{"compound": "PbGe2Si7", "space_group": "R3m", "method": "DFT (PBEsol)", "electronic density of states near the Fermi level (within about 0.2 eV) [states/eV per atom]": 0.113}
{"compound": "InS (indium(II) sulfide)", "space_group": "P63mc", "method": "PBE+D3(BJ)", "hole effective mass (harmonic mean over directions) [mₑ]": 0.250}